Calculated properties

formula  space group  case  theory  remark  result
monoclinic hafnium dioxide  -  nitrogen–titanium defect pair (N_i–Ti_Hf)  DFT-HSE06  Ti_Hf–N_i(+5) may not be converged; Ti_Hf–N_i can rearrange into a lower defect; N_i can rearrange into a lower defect  association energy (Fermi level at the host's own trapped hole's level, > 0 is attractive) 1.33 eV
c-indium sesquioxide  -  vacancy–silicon defect pair (v_In–Si_In)  DFT-r2SCAN  the host may rearrange around Si_In–v_In(+1)  association energy (Si_In[+] + v_In[0] → (Si_In–v_In)[+], > 0 is attractive) 1.19 eV
baddeleyite (zirconium oxide)  -  strontium–calcium defect pair (Sr_Zr–Ca_Zr)  DFT-HSE06  the host may rearrange around Ca_Zr–Sr_Zr(+1); a lower state of Ca_Zr–Sr_Zr(+1) may be missing; the host may rearrange around Ca_Zr(0); the host may rearrange around Sr_Zr(+2)  association energy (Fermi level at the host's own trapped hole's level, > 0 is attractive) 1.60 eV
α-quartz SiO2  P3221  Ge on Si's site next to P on Si's site  DFT-HSE06  -  association energy (E_F at the VBM, > 0 is attractive) 0.08 eV; association energy (E_F at midgap, > 0 is attractive) 0.08 eV; association energy (neutral defects, > 0 is attractive) 0.81 eV
diamond cubic elemental silicon  -  nickel–germanium defect pair (Ni_i–Ge_Si)  DFT-HSE06  Ge_Si–Ni_i(+1) is lower with its parts further apart  association energy (Ge_Si[0] + Ni_i[0] + h⁺ → (Ge_Si–Ni_i)[+], > 0 is attractive) -0.07 eV
2H-tungsten(IV) sulfide  -  niobium–carbon defect pair (Nb_W–C_S)  DFT-HSE06  -  association energy (E_F at the VBM, > 0 is attractive) -0.23 eV; association energy (E_F at midgap, > 0 is attractive) -0.45 eV; association energy (E_F at the CBM, > 0 is attractive) -0.90 eV; association energy (neutral defects, > 0 is attractive) -0.23 eV
rutile titanium(IV) oxide  P4_2/mnm  hydrogen–aluminum defect pair (H_i–Al_Ti)  DFT-HSE06  sensitive to the host's soft mode  association energy (Fermi level at the host's own trapped hole's level, > 0 is attractive) -0.04 eV; association energy (E_F at midgap, > 0 is attractive) 0.12 eV; association energy (Fermi level at the host's own trapped electron's level, > 0 is attractive) 0.13 eV; association energy (neutral defects, > 0 is attractive) 2.96 eV
ordered Hf0.5Zr0.5O2  Pc  yttrium–lanthanum defect pair (Y_Zr–La_Hf), ordered alloy phase  DFT-HSE06  the host may rearrange around La_Hf–Y_Zr(+2); the host may rearrange around La_Hf(+2); the host may rearrange around Y_Zr(+1)  association energy (Fermi level at the host's own trapped hole's level, > 0 is attractive) 0.64 eV
4H-carborundum  -  germanium–boron defect pair (Ge_Si–B_Si)  DFT-HSE06  -  association energy (B_Si[0] + Ge_Si[0] → (B_Si–Ge_Si)[0], > 0 is attractive) 0.07 eV; association energy (B_Si[−] + Ge_Si[0] → (B_Si–Ge_Si)[−], > 0 is attractive) 0.05 eV
wurtzite gallium mononitride  P6_3mc  silicon–magnesium defect pair (Si_Ga–Mg_Ga)  DFT-HSE06  -  association energy (Mg_Ga[−] + Si_Ga[+] → (Mg_Ga–Si_Ga)[0], > 0 is attractive) 0.57 eV
InGaZnO4  P2/m  Si on Ga's site next to interstitial H, an ordered alloy  DFT-HSE06  -  association energy (E_F at the VBM, > 0 is attractive) -0.14 eV; association energy (E_F at midgap, > 0 is attractive) -0.14 eV; association energy (E_F at the CBM, > 0 is attractive) -0.14 eV; association energy (neutral defects, > 0 is attractive) -0.14 eV
monoclinic gallia  -  magnesium–aluminum defect pair (Mg_Ga–Al_Ga)  DFT-HSE06  -  association energy (Al_Ga[0] + Mg_Ga[+] → (Al_Ga–Mg_Ga)[+], > 0 is attractive) 0.17 eV; association energy (Al_Ga[0] + Mg_Ga[0] → (Al_Ga–Mg_Ga)[0], > 0 is attractive) 0.06 eV; association energy (Al_Ga[0] + Mg_Ga[−] → (Al_Ga–Mg_Ga)[−], > 0 is attractive) 0.02 eV
ZB indium monophosphide  -  hydrogen–silicon defect pair (H_i–Si_In)  DFT-HSE06  -  association energy (E_F at the VBM, > 0 is attractive) -0.16 eV; association energy (E_F at midgap, > 0 is attractive) -0.16 eV; association energy (E_F at the CBM, > 0 is attractive) 0.95 eV; association energy (neutral defects, > 0 is attractive) 1.00 eV
alpha-aluminium oxide  -  oxygen–hydrogen defect pair (O_i–H_i)  DFT-r2SCAN  the host may rearrange around H_i–O_i(-3)  association energy (H_i[−] + O_i[2−] → (H_i–O_i)[3−], > 0 is attractive) -0.24 eV
zirconium(IV) silicate  I4_1/amd  yttrium–nitrogen defect pair (Y_Zr–N_O)  DFT-r2SCAN  N_O–Y_Zr(+4) may not be converged; the host may rearrange around N_O–Y_Zr(+4); N_O(+5) can rearrange into a lower defect; N_O(+5) may not be converged; the host may rearrange around N_O(+5)  association energy (N_O[5+] + Y_Zr[−] → (N_O–Y_Zr)[4+], > 0 is attractive) 1.90 eV
rhombohedral LaAlO3  R-3c  vacancy of Al next to interstitial H  PBE0  -  association energy (v_Al[3−] + H_i[+] → (v_Al–H_i)[2−], > 0 is attractive) 2.23 eV